DFT results

| compound | symmetry | case | theory | remark | result | measured |
|---|---|---|---|---|---|---|
| CuSbTe₂ | P2₁/m | - | PET-OMat-S (machine-learned potential) | - | shear modulus (Hill average) 9.73 GPa; Young's modulus (Hill average) 25.82 GPa; Poisson's ratio (Hill average) 0.327; longitudinal speed of sound in a polycrystal 2.517 km/s; transverse speed of sound in a polycrystal 1.276 km/s; elastic Debye temperature 136.1 K | CuSbTe2 (phase not stated): Debye temperature 175 K |
| AuRhSb₂Ta₁₂ | Pmm2 | (001)-plane biaxial strain: -0.8% | HSE06 | - | density of states within about 0.4 eV of the Fermi level 0.574 states/eV per atom; energy relative to the unstrained cell 3.360 meV/atom; mean in-plane stress, positive in tension -3.890 GPa | - |
| UO2F2 | R-3m | - | TASK | - | hole mass (harmonic mean over directions) 4.119 m_e | - |
| CuNb₂O₆ | C2/m | - | LDA | not the ground state; doubtful: it includes the strain energy of another functional's geometry | formation energy -2.31 eV per atom | - |
| MoSi₂V₂ | P4/mbm | constrained to the Ta₂MoSi₂ lattice | BEEF-vdW | - | density of states within about 0.2 eV of the Fermi level 0.983 states/eV per atom | - |
| Ag₂Ba₃Sb₄ | C2/m | [001]–[010] shear strain: +1.5% | HISS+SOC | - | energy relative to the unstrained cell 0.349 meV/atom; shear stress 0.220 GPa | - |
| NbW₇ | P4/mmm | uniaxial strain ε = +3.6% along [110] | HSE06 | - | calculated band gap 0.00 eV | - |
| cubic perovskite BaMoO₃ | - | - | WC | - | density of states within about 0.4 eV of the Fermi level 0.387 states/eV per atom | - |
| Al₂PbS₄ | I422 | - | vdW-DF2 | - | formation energy -1.21 eV per atom | - |
| ordered Ba₀.₅Sr₀.₅SeO₄ | P3̄m1 | constrained to the BaSrS₂O₈ lattice | PBEsol | - | shear modulus (Hill average) 18.73 GPa; Young's modulus (Hill average) 51.98 GPa; elastic constant C11 107.4 GPa; elastic constant C12 67.68 GPa; elastic constant C13 58.22 GPa | - |
| hexagonal Bi₂Ge₂Te₅ | - | (0001) biaxial strain, ε∥ = -2.4%, ε⊥ = 0 | PBE0@PBE | - | calculated smallest direct gap 1.406 eV | - |
| Co₃MoRu₄ | Cmm2 | at a pressure of 3 GPa | r2SCAN | - | lattice constant a 5.312 Å; lattice constant b 8.290 Å; lattice constant c 4.594 Å; density 11.12 g/cm³; mean distance to the nearest neighbour 2.552 Å; shortest distance from Co to its first shell of neighbours 2.529 Å | - |